DFT (PBEsol) gives a neutral hydrogen interstitial in monoclinic Cs2BeO2 [C2/m] (30-atom supercell) (remark: doubtful) a total spin moment ms of the cell of 0.185 Bohr magnetons and a maximum local spin moment of 0.005 Bohr magnetons.
hybrid DFT (HSE06) predicts that Rh substituting for Ru in RuCuAl [F-43m] (1 in 8) (remark: doubtful) has a total spin moment ms of the cell of 0.251 Bohr magnetons and a maximum local spin moment of 0.237 Bohr magnetons.
HSEsol predicts that substitutional scandium on the vanadium site in orthorhombic TaWV2Se8 [Imm2] (1 out of 4) has a total spin moment ms of the cell of 2.08 Bohr magnetons and a maximum local spin moment of 1.298 Bohr magnetons.
DFT (r2SCAN) predicts that substitutional ruthenium on the iridium site in rhombohedral Mg2IrInO6 [R3] (1 out of 4) (remark: not the ground state; doubtful) has a total spin moment ms of the cell of 9 Bohr magnetons and a maximum local spin moment of 1.771 Bohr magnetons.
DFT (PBEsol) predicts that substitutional tin on the molybdenum site (site 2 of 2) in beta-magnesium molybdate (1 out of 4) has a total spin moment ms of the cell of 2 Bohr magnetons and a maximum local spin moment of 0.517 Bohr magnetons.
DFT (PBEsol) gives substitutional chromium on the indium site in chalcopyrite copper indium ditelluride (1 out of 8) a total spin moment ms of the cell of 2.998 Bohr magnetons and a maximum local spin moment of 3.295 Bohr magnetons.
hybrid DFT (HSE06) predicts that substitutional tin on the bismuth site in monoclinic K2ScBiTe4 [P2/m] (1 out of 4) (remark: doubtful) has a total spin moment ms of the cell of 1 Bohr magnetons.
r2SCAN+rVV10 predicts that substitutional copper on the silicon site in eulytine (bismuth orthosilicate) (1 out of 6) has a total spin moment ms of the cell of 1 Bohr magnetons and a maximum local spin moment of 0.127 Bohr magnetons.
r2SCAN+D3(BJ)-ATM gives substitutional gallium on the zinc site in rhombohedral zinc fluorotitanate (ZnTiF6) [R-3] (1 out of 4) a total spin moment ms of the cell of 1 Bohr magnetons and a maximum local spin moment of 0.266 Bohr magnetons.
DFT (PBEsol) predicts that substitutional palladium on the boron site in c-boron nitride (1 out of 27) (remark: doubtful: the moment doesn't fit the electron count, so bands are partly filled on this k-mesh) has a total spin moment ms of the cell of 1.281 Bohr magnetons and a maximum local spin moment of 0.371 Bohr magnetons.
SOGGA11 gives substitutional selenium on the sulfur site (5-fold site) in orthorhombic MnSbS2Cl [Pnma] (1 out of 16) (remark: not the ground state) a total spin moment ms of the cell of 40 Bohr magnetons and a maximum local spin moment of 4.430 Bohr magnetons.
DFT (LDA) predicts that substitutional phosphorus on the selenium site (site 1 of 4) in monoclinic yttrium selenide fluoride (YSeF) [P2_1/m] (with 12.5% phosphorus) (remark: doubtful: the moment doesn't fit the electron count, so bands are partly filled on this k-mesh) has a total spin moment ms of the cell of 0.600 Bohr magnetons and a maximum local spin moment of 0.418 Bohr magnetons.
r2SCAN+D3(BJ) gives substitutional lithium on the hafnium site in monoclinic hafnium trisulphide (HfS3) [P2_1/m] (1 out of 8) a total spin moment ms of the cell of 1 Bohr magnetons and a maximum local spin moment of 0.174 Bohr magnetons.
vdW-DF-cx predicts that substitutional carbon on the nitrogen site (site 4 of 4) in rhombohedral ordered Ga0.75Al0.25N [R3m] (1 out of 16) (remark: doubtful: the moment doesn't fit the electron count, so bands are partly filled on this k-mesh) has a total spin moment ms of the cell of 0.650 Bohr magnetons and a maximum local spin moment of 0.182 Bohr magnetons.
vdW-DF2 gives the neutral zinc vacancy (site 1 of 5) in trigonal ordered Mg0.375Zn0.625S0.875Se0.125 [P3m1] (48-atom supercell) (remark: doubtful: the moment doesn't fit the electron count, so bands are partly filled on this k-mesh) a total spin moment ms of the cell of 1.561 Bohr magnetons and a maximum local spin moment of 0.227 Bohr magnetons.
DFT (PBEsol) predicts that N substituting for O (6-fold site) in Ba4CeMn3O12 [R-3m] (1 in 36) (remark: not the ground state) has a total spin moment ms of the cell of 26 Bohr magnetons and a maximum local spin moment of 2.339 Bohr magnetons.
DFT (r2SCAN) predicts that substitutional lithium on the gallium site (3-fold site) in tetragonal iron trigallide (FeGa3) [P4_2/mnm] (1 out of 24) (remark: doubtful) has a total spin moment ms of the cell of 2 Bohr magnetons and a maximum local spin moment of 1.585 Bohr magnetons.
DFT (PBEsol) predicts that substitutional cobalt on the gold site in tetragonal Ba2AuInO4 [P4/mmm] (1 out of 4) has a total spin moment ms of the cell of 2 Bohr magnetons and a maximum local spin moment of 1.697 Bohr magnetons.
SCAN+rVV10 predicts that a neutral Se-on-In antisite in a sheet of InSbSSe2 (35-atom cell) has a total spin moment ms of the cell of 1 Bohr magnetons and a maximum local spin moment of 0.154 Bohr magnetons.
DFT (LDA) predicts that substitutional vanadium on the molybdenum site in trigonal sodium hexachloromolybdate(III) (Na3MoCl6) [P-31c] (1 out of 4) has a total spin moment ms of the cell of 11 Bohr magnetons and a maximum local spin moment of 2.495 Bohr magnetons.
MS2 gives substitutional aluminum on the cadmium site (site 4 of 5) in monoclinic ordered CdS0.4Se0.6 [Cm] (1 out of 15) (remark: doubtful: the moment doesn't fit the electron count, so bands are partly filled on this k-mesh) a total spin moment ms of the cell of 0.555 Bohr magnetons and a maximum local spin moment of 0.035 Bohr magnetons.
SOGGA predicts that substitutional antimony on the magnesium site in monoclinic ordered Mg0.4Cd0.6S0.2Te0.8 [Cm] (1 out of 6) has a total spin moment ms of the cell of 0.998 Bohr magnetons and a maximum local spin moment of 0.254 Bohr magnetons.
DFT (r2SCAN) gives substitutional manganese on the tin site in stannite-type copper zinc tin sulphide (1 out of 4) a total spin moment ms of the cell of 3.057 Bohr magnetons and a maximum local spin moment of 3.922 Bohr magnetons.
DFT (r2SCAN) predicts that substitutional zirconium on the aluminum site in paraelectric barium aluminum oxide (1 out of 12) has a total spin moment ms of the cell of 1 Bohr magnetons and a maximum local spin moment of 0.063 Bohr magnetons.